* Si-H oxidation in SiH(GeH3)2-H (SiGe model cluster) by CH3COOOH(aq), one-step oxidation, [etchant] = 1 M, 3 extra explicit H2O: PBE0-D3(BJ)/SMD//B3LYP-D4 (remark: this method missed its lab check; the change with temperature is unreliable; another saddle is lower in this method) log10 of the Eyring rate constant per bond (s⁻¹) at 80 °C and 1 M etchant -6.4
* cleavage of the Ta–O bond by aqueous HF2⁻ in the TaO(OH)2-OTaO(OH)2 cluster model of Ta2O5, 2 additional explicit H₂O, etchant at 1 mol L⁻¹, path starting with binding of the new group at the metal center: PBE0-D3(BJ)/SMD//B3LYP-D4 (remark: this method missed its lab check; the change with temperature is unreliable; the metal has fewer neighbors than in many solids, so may react far more easily than its film; the metal may hold too few waters; ωB97M-V's barriers on metals are below measured ones; forms with a further bridge, which can be much lower, were left out) log10 of the Eyring rate constant per bond (s⁻¹) at 80 °C and 1 M etchant 3.4
* aqueous cleavage of the Si-Si bond of SiH3-SiH3 (a cluster model of silicon) by F⁻, 4 additional explicit H₂O, etchant at 1 mol L⁻¹, associative reaction path: r2SCAN-D4/SMD//B3LYP-D4 (remark: this method missed its lab check; the change with temperature is unreliable; rough, as its top isn't a saddle) log10 of the Eyring rate constant per bond (s⁻¹) at 80 °C and 1 M etchant -1.6
* H3PO4-assisted water cleavage of the B–N bond, BN cluster model B(NH2)(OH)-NHB(NH2)2, aqueous, 3 additional explicit H₂O, etchant at 1 mol L⁻¹, associative reaction path: r2SCAN-D4/SMD//B3LYP-D4 (remark: this method missed its lab check; the change with temperature is unreliable; probably overstates the barrier, as another protonated group would leave first) log10 of the Eyring rate constant per bond (s⁻¹) at 80 °C and 1 M etchant 8.0, log10 of the Eyring rate constant per bond (s⁻¹) at 160 °C and 1 M etchant 6.8
* Si-Si bond rupture of Si(OH)-Si under attack by OH⁻ (with N(CH3)4⁺) in aqueous solution, at a corner of a ten-atom cage of silicon with H caps, as on a (111) face (cluster model), 1 M pre-complexed etchant, +3 explicit H2O, direct reaction, no adduct formed: PBE0-D3(BJ)/SMD//B3LYP-D4 (remark: this method missed its lab check; the change with temperature is unreliable; a lower path may exist) log10 k (Eyring, per bond, k in s⁻¹, 80 °C, 1 M preassociated etchant) 2.0
* aqueous-phase rupture of the Si-H bond of the Si model SiH(SiH3)2-H by OH⁻ accompanied by N(CH3)4⁺, 3 more waters included explicitly, 1 mol dm⁻³ etchant with its components already associated, proceeds associatively: LC-ωPBE-D3(BJ)/SMD//B3LYP-D4 (remark: this method missed its lab check; rough, as its top isn't a saddle) log10 k (Eyring, per bond, k in s⁻¹, 25 °C, 1 M preassociated etchant) -0.2
* aqueous scission of the indium–oxygen bond in In(OH)F(H2O)-OIn(OH)2(H2O) (a molecular model for In2O3) by HF in the presence of H3O⁺, route starting with metal binding of the new group, in 1 M pre-associated etchant with 3 extra explicit solvent waters: r2SCAN-D4/SMD//B3LYP-D4 (remark: this method missed its lab check; the change with temperature is unreliable; a structure keeps a stray imaginary mode; the metal has fewer neighbors than in many solids, so may react far more easily than its film; the metal may hold too few waters; ωB97M-V's barriers on metals are below measured ones; forms with a further bridge, which can be much lower, were left out) log10 k (Eyring, per bond, k in s⁻¹, 80 °C, 1 M preassociated etchant) 5.6
* the aqueous cleavage of the Si-N bond of SiH-NH at a corner of the cage Si4(NH)6, whose other corners bear H (a cluster model of silicon nitride) by water (helped by H3PO4), 3 further explicit waters, etchant at 1 mol/L, associative path: r2SCAN-D4/SMD//B3LYP-D4 (remark: this method missed its lab check; the change with temperature is unreliable; rough, as its top isn't a saddle; ωB97M-V's Si-N barriers are far below those from measured etch rates) log10 of the Eyring rate constant per bond (s⁻¹) at 80 °C and 1 M etchant 10.7, log10 of the Eyring rate constant per bond (s⁻¹) at 160 °C and 1 M etchant 9.4
* the aqueous oxidation of the Si-H bond of Si(OH)3-H by H2O2 with HCl, 3 further explicit waters, etchant at 1 mol/L, its parts already together, multistep oxidation: ωB97M-V/C-PCM//B3LYP-D4 (remark: this method missed its lab check; the change with temperature is unreliable) log10 k (Eyring, per bond, k in s⁻¹, 80 °C, 1 M preassociated etchant) -4.3
* aqueous cleavage of the Si-H bond of Si-H on the dimer of a nine-atom cage cut from Si(100) and capped with H (a cluster model of silicon) by OH⁻ with N(CH3)4⁺, 3 more waters included explicitly, 1 mol dm⁻³ etchant with its components already associated, proceeds associatively: PBE0-D3(BJ)/SMD//B3LYP-D4 (remark: this method missed its lab check; the change with temperature is unreliable) log10 k (Eyring, per bond, k in s⁻¹, 80 °C, 1 M preassociated etchant) 2.5
* Si–N bond cleavage in water of the SiRN model cluster Si(SiH3)2(NH2)–NHSiH3 by OH⁻, 3 additional explicit H₂O, etchant at 1 mol L⁻¹, associative reaction path: LC-ωPBE-D3(BJ)/SMD//B3LYP-D4 (remark: this method missed its lab check; the change with temperature is unreliable; ωB97M-V's Si-N barriers are far below those from measured etch rates) log10 of the Eyring rate constant per bond (s⁻¹) at 80 °C and 1 M etchant 1.4
* the aqueous cleavage of the Si-N bond of SiF3-NHBH2 (a cluster model of SiBN) by HF2⁻, 3 further explicit waters, etchant at 1 mol/L, associative path: DLPNO-CCSD(T)/CBS//B3LYP-D4 plus ωB97M-V/SMD solvation (remark: this method missed its lab check; the change with temperature is unreliable; ωB97M-V's Si-N barriers are far below those from measured etch rates) log10 of the Eyring rate constant per bond (s⁻¹) at 80 °C and 1 M etchant 5.9
* breaking of the Sc-O bond in a cluster model of Sc2O3, ScCl2(H2O)-OSc(OH)2(H2O), on reaction with F⁻ in the aqueous phase, 3 additional explicit H₂O, etchant at 1 mol L⁻¹, path starting with binding of the new group at the metal center: r2SCAN-D4/SMD//B3LYP-D4 (remark: this method missed its lab check; the change with temperature is unreliable; another path, with a much lower barrier, may be taken instead; the metal has fewer neighbors than in many solids, so may react far more easily than its film; the metal may hold too few waters; ωB97M-V's barriers on metals are below measured ones; forms with a further bridge, which can be much lower, were left out) log10 of the Eyring rate constant per bond (s⁻¹) at 80 °C and 1 M etchant 6.6
* cleavage of Hf–O in Hf(OH)3–OTi(OH)3 by HF and H3O⁺ (aq.), doped or mixed HfO2 cluster model, route starting with metal binding of the new group, in 1 M pre-associated etchant with 3 extra explicit solvent waters: LC-ωPBE-D3(BJ)/SMD//B3LYP-D4 (remark: this method missed its lab check; the change with temperature is unreliable; the metal has fewer neighbors than in many solids, so may react far more easily than its film; the metal may hold too few waters; ωB97M-V's barriers on metals are below measured ones; forms with a further bridge, which can be much lower, were left out) log10 k (Eyring, per bond, k in s⁻¹, 80 °C, 1 M preassociated etchant) 1.9
* Ge–Ge bond cleavage in the SiGe cluster model Ge(SiH3)2(OH)-GeH3 by OH⁻ in aqueous solution, 3 additional explicit H₂O, etchant at 1 mol L⁻¹, associative reaction path: PBE0-D3(BJ)/SMD//B3LYP-D4 (remark: this method missed its lab check; the change with temperature is unreliable; ωB97M-V's barriers for Ge and SiGe are far above those from measured etch rates) log10 of the Eyring rate constant per bond (s⁻¹) at 80 °C and 1 M etchant -1.0
* aqueous cleavage of the Si-O bond of Si(OH)3-OAl(OH)3⁻ (a cluster model of a silicate of Al) by HF with H3O⁺, 3 more waters included explicitly, 1 mol dm⁻³ etchant with its components already associated, proceeds associatively: PBE0-D3(BJ)/SMD//B3LYP-D4 (remark: this method missed its lab check; the change with temperature is unreliable; the metal has fewer neighbors than in many solids, so may react far more easily than its film; the metal may hold too few waters; forms with a further bridge, which can be much lower, were left out) log10 k (Eyring, per bond, k in s⁻¹, 80 °C, 1 M preassociated etchant) 5.6
* aqueous cleavage of the Si-H bond of SiH-H on an edge of a ten-atom cage cut from silicon and capped with H, as on a (100) face (a cluster model of silicon) by OH⁻ with N(CH3)4⁺, 3 more waters included explicitly, 1 mol dm⁻³ etchant with its components already associated, proceeds associatively: ωB97M-V/C-PCM//B3LYP-D4 (remark: this method missed its lab check; the change with temperature is unreliable; B3LYP-D4 and ωB97M-V disagree, so the saddle may be misplaced) log10 k (Eyring, per bond, k in s⁻¹, 80 °C, 1 M preassociated etchant) 3.2
* the aqueous cleavage of the Si-Si bond of SiH(OH)2-SiH3 (a cluster model of silicon) by OH⁻ with N(CH3)4⁺, 3 further explicit waters, etchant at 1 mol/L, its parts already together, associative path: r2SCAN-D4/SMD//B3LYP-D4 (remark: this method missed its lab check; the change with temperature is unreliable; rough, as its top isn't a saddle) log10 k (Eyring, per bond, k in s⁻¹, 80 °C, 1 M preassociated etchant) 5.3
* wet-etch step in which aqueous OH⁻ cleaves SiH(OH)2-H at the Si-H bond, 3 additional explicit H₂O, etchant at 1 mol L⁻¹, associative reaction path: ωB97M-V/C-PCM//B3LYP-D4 (remark: this method missed its lab check; the change with temperature is unreliable) log10 of the Eyring rate constant per bond (s⁻¹) at 80 °C and 1 M etchant 6.4
* aqueous cleavage of the Si-N bond of Si(OSi(OH)3)(OH)2-NHSiH3 (a cluster model of nitride with silica on it) by two HF, 3 more waters included explicitly, 1 mol dm⁻³ etchant with its components already associated, proceeds associatively: r2SCAN-D4/SMD//B3LYP-D4 (remark: this method missed its lab check; the change with temperature is unreliable; ωB97M-V's Si-N barriers are far below those from measured etch rates) log10 k (Eyring, per bond, k in s⁻¹, 80 °C, 1 M preassociated etchant) 7.2
* Ge–Si scission in SiGe by F⁻(aq) with NH4⁺(aq) (cluster model: Ge(SiH3)2(OH)-SiH3), 1 M pre-complexed etchant, +3 explicit H2O, direct reaction, no adduct formed: r2SCAN-D4/SMD//B3LYP-D4 (remark: this method missed its lab check; the change with temperature is unreliable; rough, as its top isn't a saddle; ωB97M-V's barriers for Ge and SiGe are far above those from measured etch rates) log10 k (Eyring, per bond, k in s⁻¹, 80 °C, 1 M preassociated etchant) -10.2
* Si-O scission of Si((CH2)3NH2)(OH)2-OSiH3 by H3PO4, aqueous phase, low-k or silane-monolayer cluster model, 3 additional explicit H₂O, etchant at 1 mol L⁻¹, associative reaction path: LC-ωPBE-D3(BJ)/SMD//B3LYP-D4 (remark: this method missed its lab check; the change with temperature is unreliable) log10 of the Eyring rate constant per bond (s⁻¹) at 80 °C and 1 M etchant 5.6, log10 of the Eyring rate constant per bond (s⁻¹) at 160 °C and 1 M etchant 5.9
* peracetic acid oxidation of the Ge–Ge bond of the Ge model cluster Ge(GeH3)(OH)2–GeH3 in water, 3 additional explicit water molecules, 1 M etchant, stepwise oxidation: r2SCAN-D4/SMD//B3LYP-D4 (remark: this method missed its lab check; the change with temperature is unreliable; B3LYP-D4 and ωB97M-V disagree, so the saddle may be misplaced; ωB97M-V's barriers for Ge and SiGe are far above those from measured etch rates) log10 of the Eyring rate constant per bond (s⁻¹) at 80 °C and 1 M etchant 1.7
* H3PO4-assisted aqueous reaction of H2O with the ring cluster Si(NH2)2NH(SiH2NH)3 (a model of silicon nitride) that breaks the Si–N bond of Si(NH2)2-NH, 3 additional explicit H₂O, etchant at 1 mol L⁻¹, associative reaction path: PBE0-D3(BJ)/SMD//B3LYP-D4 (remark: this method missed its lab check; the change with temperature is unreliable; probably overstates the barrier, as another protonated group would leave first; another path, with a much lower barrier, may be taken instead; ωB97M-V's Si-N barriers are far below those from measured etch rates) log10 of the Eyring rate constant per bond (s⁻¹) at 80 °C and 1 M etchant 3.7, log10 of the Eyring rate constant per bond (s⁻¹) at 160 °C and 1 M etchant 5.3
* borosilicate glass B-O scission by HF2⁻ (aqueous, cluster model B(OH)2-OSi(OH)3), no further explicit waters, etchant at 1 mol/L, associative path: LC-ωPBE-D3(BJ)/SMD//B3LYP-D4 (remark: this method missed its lab check; the change with temperature is unreliable; with so few waters the barrier may be far off) log10 of the Eyring rate constant per bond (s⁻¹) at 80 °C and 1 M etchant 4.0
* Si-O bond cleavage in Si(OH)3-OH by HF2⁻ in aqueous solution, 6 additional explicit H₂O, etchant at 1 mol L⁻¹, associative reaction path: LC-ωPBE-D3(BJ)/SMD//B3LYP-D4 (remark: this method missed its lab check; the change with temperature is unreliable) log10 of the Eyring rate constant per bond (s⁻¹) at 80 °C and 1 M etchant 3.2
* oxidation in water of the germanium–hydrogen bond of GeH(GeH3)2-H, a cluster representing germanium, by Cl2, one-step oxidation, [etchant] = 1 M, 3 extra explicit H2O: r2SCAN-D4/SMD//B3LYP-D4 (remark: this method missed its lab check; the change with temperature is unreliable; rough, as its top isn't a saddle; ωB97M-V's barriers for Ge and SiGe are far above those from measured etch rates) log10 of the Eyring rate constant per bond (s⁻¹) at 80 °C and 1 M etchant 6.7
* bond-cleaving attack of HF, accompanied by HCl, on the Si–N bond of the Si3N4 cluster model Si(NH2)2(OH)-NH2 in water, 3 more waters included explicitly, 1 mol dm⁻³ etchant with its components already associated, proceeds associatively: DLPNO-CCSD(T)/CBS//B3LYP-D4 plus ωB97M-V/SMD solvation (remark: this method missed its lab check; the change with temperature is unreliable; ωB97M-V's Si-N barriers are far below those from measured etch rates) log10 k (Eyring, per bond, k in s⁻¹, 80 °C, 1 M preassociated etchant) 7.2
* the aqueous cleavage of the Si-C bond of SiF3-CH3 (a cluster model of a low-k organosilicate) by F⁻, no further explicit waters, etchant at 1 mol/L, associative path: PBE0-D3(BJ)/SMD//B3LYP-D4 (remark: this method missed its lab check; rough, as its top isn't a saddle; B3LYP-D4 and ωB97M-V disagree, so the saddle may be misplaced; with so few waters the barrier may be far off) log10 of the Eyring rate constant per bond (s⁻¹) at 25 °C and 1 M etchant -30.5
* the aqueous cleavage of the Si-O bond of Si(OSiH3)3-OSiH3 (a cluster model of SiO2) by HF with H3PO4, 3 further explicit waters, etchant at 1 mol/L, its parts already together, associative path: LC-ωPBE-D3(BJ)/SMD//B3LYP-D4 (remark: this method missed its lab check; the change with temperature is unreliable) log10 k (Eyring, per bond, k in s⁻¹, 80 °C, 1 M preassociated etchant) 0.4, log10 k (Eyring, per bond, k in s⁻¹, 160 °C, 1 M preassociated etchant) 0.4
* GeH2(OH)-GeH3 + H2O + H3O⁺ in water, Ge-Ge bond cleavage by acid hydrolysis (cluster model of germanium), 1 M etchant, +3 explicit H2O, direct reaction, no adduct formed: r2SCAN-D4/SMD//B3LYP-D4 (remark: this method missed its lab check; the change with temperature is unreliable; probably too high, as the hydronium must stay beside the bond; ωB97M-V's barriers for Ge and SiGe are far above those from measured etch rates) log10 of the Eyring rate constant per bond (s⁻¹) at 80 °C and 1 M etchant -14.3, log10 of the Eyring rate constant per bond (s⁻¹) at 160 °C and 1 M etchant -11.0
* cleavage of the Si–O bond by H3PO4 in water for the Si(OSiH3)(OH)2-OSiH3 cluster model of SiO2, 4 additional explicit H₂O, etchant at 1 mol L⁻¹, associative reaction path: ωB97M-V/C-PCM//B3LYP-D4 (remark: this method missed its lab check; the change with temperature is unreliable) log10 of the Eyring rate constant per bond (s⁻¹) at 80 °C and 1 M etchant 0.2, log10 of the Eyring rate constant per bond (s⁻¹) at 160 °C and 1 M etchant 0.3